{"formula": "SiOCH, modeled as methylated amorphous SiO2 with 2.8 Si-CH3 and 1.4 OH per nm²", "case": "reaction O-H* + Hf(NMe2)4 → O-Hf(NMe2)3* + HNMe2 (Hf(NMe2)4 = tetrakis(dimethylamido)hafnium) at a full inhibitor layer of (dimethylamino)trimethylsilane (bound by SiMe3(NMe2) + H* → SiC3H9* + C2H7N; 0.7 per nm²), 1.45 nm² cell", "xc": "optB88-vdW//r2SCAN+rVV10", "remark": "not checked against measurements; one patch of a glass that a learned potential made; the slab may have a lower form; the top may be a constrained point on the way into the layer", "ΔETS (vs. separated reactants) [eV]": -0.62}